| Compound | Space group | Case | Theory | Remark | Substitution energy [eV] |
|---|---|---|---|---|---|
| In2 Rb4 S5 | P-1 | thallium atom occupying an indium lattice site (site 2 of 2), 1 out of 8 | DFT-r2SCAN | - | 1.50 |
| C1 Cs1 F1 O3 Sr1 | Amm2 | lutetium atom occupying a strontium lattice site, 1 out of 4 | SevenNet-l3i5 (machine-learned potential) | - | 0.39 |
| BaAgSbSe3 | P21/m | Mg substituting for Sb, 1 in 4 | DFT-HSE06 | doubtful: it includes the strain energy of another functional's geometry | -1.78 |
| Au1 Ba2 Cl1 O2 | R-3m | selenium atom occupying a chlorine lattice site, 1 out of 7 | r2SCAN+D3(BJ)-ATM | - | 3.01 |
| Ni2SbTe3 | P-3m1 | Ga substituting for Ni (next to 6 Te), 1 in 12 | MACE-MPA-0 (machine-learned potential) | - | 0.12 |
| Al1 Co1 Cu1 Ta1 | P4mm | gold atom occupying a cobalt lattice site, 1 out of 8 | DFT-r2SCAN | - | 0.86 |
| MgIn8Bi6 | R-3 | Sb substituting for Bi, 1 in 12 | DFT-PBEsol | - | -0.10 |
| Al3 Ga1 In4 P8 | Cm | tin atom occupying an aluminum lattice site (site 2 of 2), 1 out of 6 | SevenNet-l3i5 (machine-learned potential) | - | 1.21 |
| Ta4Al3 | P6/mmm | V substituting for Ta (8-fold site), 1 in 16 | DFT-HSE06 | - | 0.01 |
| Cu4 Pt1 Sr1 | P-6m2 | sodium atom occupying a strontium lattice site, 1 out of 6 | PET-OMat-S (machine-learned potential) | - | 1.14 |
| Ga1 Pd1 Sr1 Zn1 | R3m | barium atom occupying a strontium lattice site, 1 out of 8 | DFT-PBEsol | - | 0.11 |
| Ca2 Cu1 Ge3 Zn4 | C222 | gallium atom occupying a germanium lattice site (4-fold site), 1 out of 9 | DFT-r2SCAN | - | -0.06 |
| Gd2 S5 Sn1 | Pbam | hafnium atom occupying a gadolinium lattice site, 1 out of 8 | DFT-r2SCAN | - | 1.98 |
| Mn1 Ni1 Zn6 | P4/mmm | cobalt atom occupying a nickel lattice site, 1 out of 4 | SevenNet-0 (machine-learned potential) | - | 0.47 |
| Mo1 Se8 V1 W2 | Pmm2 | antimony atom occupying a tungsten lattice site (site 2 of 2), 1 out of 4 | vdW-DF2 | - | 3.61 |
| Cu2 Hg1 S4 Sn1 | I-42m | aluminum atom occupying a copper lattice site, 1 out of 8 | DFT-r2SCAN | - | -0.04 |